Calculations on a neutral Si antisite on the W site (Si_W) in α-tungsten disilicide (-3.6% biaxial strain in the (001) plane, 27-atom supercell) with RPBE yield a N(E) within ~0.4 eV of EF of 0.258 states/eV per atom. Calculations on Ga substituting for Ni in PtNiAl2 (Pmn21) (12.5% Ga) with DFT (PBE) yield a N(E) within ~0.4 eV of EF of 0.366 states/eV per atom. Calculations on WMoTe4 (Pmn21) with r2SCAN meta-GGA yield a N(E) within ~0.4 eV of EF of 0.282 states/eV per atom. With RPBE, we obtain for a B dopant on a C site (B_C) in TiHfCN (R3m) (sublattice concentration 1/7) a N(E) within ~0.4 eV of EF of 0.280 states/eV per atom.